DFT results

SrPbAl₄O₂(BO₃)₄ (No. 2); r2SCAN; shear modulus 32 GPa; elastic modulus (E) 81 GPa
Ca4Ni4CrO3(PO4)(P2O7)3 (P1); r²SCAN+U; calculated bandgap energy 1.41 eV
rhombohedral La$_{3}$SbTe$_{3}$ (R3c, rhombohedral); PBEsol; shear modulus 34 GPa; elastic modulus (E) 86 GPa
orthorhombic Li$_{2}$ZnSiTeSe$_{3}$ (Pmn2$_{1}$, orthorhombic); r²SCAN+rVV10; atomic volume 23.7 Å³ per atom